With r²SCAN+rVV10, we obtain for Mg-substituted wurtzite ZnO (25% of all cation sites) with substitution limited to every second c-plane cation layer (stress-free, Zn36Mg12O48 cell) a mean Born effective charge of Zn (perpendicular to c) of 2.05 e, a mean Born effective charge of Zn (along c) of 2.05 e, a mean Born effective charge of Mg (perpendicular to c) of 1.86 e, a mean Born effective charge of Mg (along c) of 2.03 e, a mean Born effective charge of O (perpendicular to c) of -2.00 e and a mean Born effective charge of O (along c) of -2.05 e.

With r²SCAN+rVV10, we obtain for Zn-doped, O-deficient tetragonal Hf0.5Zr0.5O2 (P42/nmc) with Zn on 3.12% of cation sites and compensating vacancies on 1.56% of O sites (clamped to the polar phase's (001) plane at +2% biaxial strain, in its own lowest orientation, one quasi-random Zr16Hf15ZnO63 cell) (remark: the tetragonal cell is distorted, and is tetragonal only on average) a mean Born effective charge of Zn of 2.24 e, a mean Born effective charge of Hf of 5.23 e, a mean Born effective charge of Zr of 5.32 e and a mean Born effective charge of O of -2.63 e.

Calculations on vacancy-compensated Zn-doped Pca2₁ ZrO2, Zn on 3.12% of cation sites and vacancies on 1.56% of O sites ((111) film at -2% biaxial strain, one quasi-random Zr31ZnO63 cell) with r²SCAN+rVV10 yield a mean Born effective charge of Zn of 2.43 e, a mean Born effective charge of Zr of 5.35 e and a mean Born effective charge of O of -2.67 e.